Calculated properties

baddeleyite-type hafnium oxide, nearest-neighbor H_i–O_i pair, net spin 1 μB at charge +2 and 0 μB at charge +1, in a metastable form at charge +2 | HISS (remark: the pair isn't bound at some charges; one charge is only metastable; such values missed their lab check) | Franck–Condon energy EFC in final charge state +2, from the ground-state geometry of initial charge state +1: 1.00 eV | Huang–Rhys factor on the q = +2 potential energy surface, starting from the q = +1 structure: 31 | effective mode energy in charge state +2, one-dimensional +2/+1 configuration coordinate: 27 meV | effective mode energy in charge state +1, one-dimensional +2/+1 configuration coordinate: 29 meV
4H-SiC(0001) with one OH on every top-layer Si atom, ordered monolayer of the silanetriol C12H12O3Si (O-H* + R-Si(OH)3 → O-Si(OH)2R* + H2O, R = biphenyl-4-yl) | optB88-vdW on rev-vdW-DF2 geometries (remark: not checked against measurements; on the hexagonally stacked one of this polytype's two terraces; the silanes aren't cross-linked; a small difference, which magnifies errors) | reaction energy per additional molecule as coverage goes from 3.49 to 4.07 nm⁻² (negative if favourable): 0.1 eV
dissociation of Al(CH3CH(CH2)CH3)F* into Al(CH3CH(CH2)CH3)* and F* on Al/Ru-terminated RuAl(110) | RPBE//rev-vdW-DF2 (remark: the top lies below the separated reactants or products) | forward activation barrier from the adsorbed reactant: 0.32 eV
gaseous SiF2(SMe), name: difluoro(methanethiolato)silicon | G0W0@ωB97X-D3(BJ)//ωB97X-D3(BJ) (remark: not checked against measurements) | ionisation energy of occupied level 13, counted from the highest, degenerate levels grouped: 16.4 eV | ionisation energy of occupied level 14, counted from the highest, degenerate levels grouped: 16.8 eV | ionisation energy of occupied level 15, counted from the highest, degenerate levels grouped: 16.8 eV | ionisation energy of occupied level 16, counted from the highest, degenerate levels grouped: 17.6 eV | ionisation energy of occupied level 17, counted from the highest, degenerate levels grouped: 19.1 eV | ionisation energy of occupied level 18, counted from the highest, degenerate levels grouped: 21.4 eV
IrAl (space group Pm-3m), Zr on Ir's site | r2SCAN (remark: a structure wasn't relaxed in its final electronic state) | Zr Bader charge: 0.94 e | local magnetic moment on Zr: 0.95 μ_B | relaxation volume ΔV_rel: 10.3 Å³ | minimum Zr-Al distance: 2.70 Å | minimum Zr-Ir distance: 2.99 Å
ordered In0.25Al0.75P (space group P-43m, #215), Sb_P, an ordered alloy | DD-RSH-CAM | transition level ε(+/0) measured from the VBM: 0.17 eV | donor ionization energy (+/0): 2.37 eV
amorphous phase of In-Ga-Zn-O with 1:3:2 cation stoichiometry, O atom (bonded to 2 Ga and 1 Zn; 3.76 Å from the defect) at an O vacancy (charge +2; the missing O was bonded to 1 In, 2 Ga and 1 Zn; nearest metals In at 2.1 Å, Zn at 2.3 Å, Ga at 2.4 Å, Ga at 2.4 Å and In at 2.8 Å) | r2SCAN (remark: not checked against measurements; a learned potential made the glass; without the cell's charged background, about 0.2 eV higher per unit of positive charge; with the core hole its sign may differ) | initial-state O 1s core-level shift (CLS) from the mean O binding energy in the defect-free film: 0.43 eV | O 1s BE shift (initial state only, same atom, defective minus pristine): 0.21 eV
gas-phase RuCl2(CO)3···Al(CH3)3 adduct formed prior to ligand exchange to Ru(CH3)Cl(CO)3 and Al(CH3)2Cl, singlet | ωB97X-D3(BJ) | relative entropy at 298 K and 1 bar (vs. separated reactants): -176.2 J/(mol K) | Hirshfeld group charge Q of the atoms originating from the first reactant: 0.33 e